BaSrPtGa in R3m by DFT-PBEsol -> DOS near EF (about ±0.2 eV) 0.959 states/eV per atom, mean Fermi velocity ⟨vF⟩ 3.053 10⁵ m/s, polycrystalline shear modulus in the Voigt-Reuss-Hill approximation 7.55 GPa, E_Hill 20.17 GPa, elastic modulus C11 53.90 GPa, elastic modulus C12 31.33 GPa